Li2H4SeO6 (space group C2/m) was studied in r2SCAN+D4, where its volume equals 8 A^3/atom.

Within DFT-HSE06, Sc2Ca2O5 (space group Pnma) is found to have a formation energy from the elements of -3.3 eV per atom.

Within DFT-HSE06, In17GdSiSe8S9 (space group R3m) is found to have a calculated lowest direct bandgap of 1.10 eV.

Within DFT-r2SCAN, a neutral O vacancy (V_{O}) in Bi2SiO5 (bismuth metasilicate) (space group Cmc21) is found to have a change in total cell magnetization due to one vacancy of 0.00 μB.

AlCuSi2P4 (space group P-42m) was studied in DFT-r2SCAN, where its volume equals 18 A^3/atom.

Within DFT-r2SCAN, Ga6AuAg2Li3O12 (space group C2/m) is found to have a formation energy from the elements of -1.8 eV per atom.

CdBi9Ca4SbO30 (space group P3) was studied in HSEsol, where its calculated band gap including spin-orbit coupling equals 2.72 eV, its mass per unit volume equals 7.24 g cm⁻³ and its decomposition energy ΔEd (compound minus competing phases) equals 48 meV atom⁻¹.

Ga4Cs4TeSe7 (space group P1) was studied in DFT-r2SCAN, where its formation energy from the elements equals -1.1 eV per atom.

MoTeO6 (space group P321) was studied in r2SCAN+U, where its magnetic moment equals 0.0 Bohr magnetons per atom.

The (41-50) surface of TaBa6KSi6F42 (space group R-3) was studied in DFT-r2SCAN, where its surface energy per unit area equals 0.3 J m⁻².

Sr2(SO4)2·H2O (space group P31) was studied in DFT-r2SCAN, where its magnetic moment equals 0.0 Bohr magnetons per atom.

Within DFT-r2SCAN, Na2HfNbSi2O12P (space group Cc) is found to have a volume of 13 A^3/atom.